Simulation summary

Compound & Symmetry & Method & Remark & Highest phonon wavenumber at q = 0 (without LO–TO splitting) [cm^-1] \\
\hline
CoGaAl$_{2}$ & No. 63 & DFT (PBEsol) & without LO-TO splitting & 408 \\